{"formula": "monoclinic Y₂O₄", "sg": "No. 12", "xc": "r²SCAN", "lattice thermal conductivity in its best direction at 300 K by the Boltzmann equation in r2SCAN [W/(m K)]": 18.71}
{"formula": "cubic ReCoBa₂O₆", "sg": "No. 225", "case": "temperature: 300", "xc": "Boltzmann equation in PET-OMat, on a structure that the potential relaxed and DFT didn't", "remark": "without scattering by spins", "mean lattice thermal conductivity at 300 K by the Boltzmann equation in a learned potential [W/(m K)]": 4.36, "lattice thermal conductivity in its best direction at 300 K by the Boltzmann equation in a learned potential [W/(m K)]": 4.36, "lattice thermal conductivity in its worst direction at 300 K by the Boltzmann equation in a learned potential [W/(m K)]": 4.36, "ratio of the best direction's lattice thermal conductivity to the worst's at 300 K by the Boltzmann equation in a learned potential": 1.00, "mean lattice thermal conductivity with one isotope of each element at 300 K by the Boltzmann equation in a learned potential [W/(m K)]": 4.38, "lattice thermal conductivity along a at 300 K by the Boltzmann equation in a learned potential [W/(m K)]": 4.36}
{"formula": "tetragonal Cu₄Y₅La", "sg": "No. 83", "xc": "r²SCAN", "formation energy [eV/atom]": -0.12}
{"formula": "TbTiSi", "sg": "P4/nmm", "xc": "r²SCAN", "remark": "4f moments left out", "net magnetic moment [μB/atom]": 0.07}
{"formula": "Ca2Nb2O7", "sg": "Fd-3m", "xc": "HSE06", "complexity factor of the holes in HSE06": 1.8, "hole mass in HSE06, in the lightest direction [mₑ]": 2.83, "hole mass in HSE06, in the heaviest direction [mₑ]": 2.83, "least vertical distance from the holes' band to the next, near its edge, in HSE06 [eV]": 0.00, "assured complexity factor of the holes in HSE06": 1.8, "assured density-of-states mass of the holes in HSE06 [mₑ]": 4.20}
{"formula": "Hg2ZnS3", "sg": "Cmc21", "case": "temperature: 300, bands: hse06, carriers: electrons, doping: 18", "xc": "phonons at Γ and the response to a field (r2SCAN)", "static permittivity, as AMSET was given it": 15.5, "polar phonon's effective energy [meV]": 25}
{"formula": "monoclinic GaMgAgSe₃", "sg": "No. 9", "xc": "r2SCAN+rVV10", "calculated least direct gap [eV]": 1.29}
{"formula": "orthorhombic In₃AsS₂", "sg": "No. 71", "xc": "r2SCAN+rVV10", "shear modulus [GPa]": 33, "Young's modulus [GPa]": 86}
{"formula": "CaGe3Se4", "sg": "R3m", "xc": "r2SCAN+rVV10", "shear modulus [GPa]": 22, "Young's modulus [GPa]": 57}
{"formula": "cubic Ru₆Nb₂B", "sg": "No. 225", "xc": "r2SCAN+rVV10", "volume [Å³/atom]": 13.6}
{"formula": "rhombohedral KZn₂BO₃Cl₂", "sg": "No. 155", "xc": "r2SCAN, on the structure from r2SCAN, of the electrons alone, at long wavelengths", "refractive index in r2SCAN": 1.548, "birefringence in r2SCAN": 0.003}
{"formula": "M-type TaYO₄", "xc": "r²SCAN", "net magnetic moment [μB/atom]": 0.00}